First-principles data

| Compound | Space group | Case | Functional | Result |
|---|---|---|---|---|
| β-MoB | - | - | DFT-PBE | near-Fermi-level density of states (DOS, window half-width ≈ 0.2 eV) 0.460 states/eV per atom; Fermi velocity averaged over the Fermi surface 5.702 10⁵ m/s; direction-averaged Drude plasma frequency 6.691 eV; orientation-averaged ρλ product 7.180 10⁻¹⁶ Ω m² |
| orthorhombic HfTiSi₂ | Cmmm | - | DFT (LDA) | near-Fermi-level density of states (DOS, window half-width ≈ 0.2 eV) 0.467 states/eV per atom |
| tetragonal Al₂AsSb | P4/mmm | - | DFT-PBEsol | near-Fermi-level density of states (DOS, window half-width ≈ 0.2 eV) 0.513 states/eV per atom; Fermi velocity averaged over the Fermi surface 6.465 10⁵ m/s |
| rock-salt GaTe | Fm3̄m | at 4 GPa | DFT-PBEsol | near-Fermi-level density of states (DOS, window half-width ≈ 0.2 eV) 0.353 states/eV per atom |
| Heusler TiCo₂Mn | - | - | DFT-PBEsol | near-Fermi-level density of states (DOS, window half-width ≈ 0.2 eV) 0.494 states/eV per atom; Fermi velocity averaged over the Fermi surface 2.899 10⁵ m/s; near-E_F spin polarization 60.61 %; largest atomic spin magnetic moment 3.080 μ_B |
| rhombohedral PtSnO₂ | R3̄m | - | DFT-r2SCAN | near-Fermi-level density of states (DOS, window half-width ≈ 0.2 eV) 0.361 states/eV per atom; Fermi velocity averaged over the Fermi surface 5.267 10⁵ m/s |
| hexagonal La₂AgCuSi₂ | P6̄m2 | +1.6% uniaxial strain along [0001], other dimensions held | PBE+D3 | near-Fermi-level density of states (DOS, window half-width ≈ 0.2 eV) 0.664 states/eV per atom; strain energy 1.929 meV atom⁻¹; stress along the uniaxial loading direction (positive for tension) 1.519 GPa |
| tetragonal BaIn₄ | I4/mmm | - | DFT-PBEsol | near-Fermi-level density of states (DOS, window half-width ≈ 0.2 eV) 0.260 states/eV per atom; melting temperature T_m 952.1 K |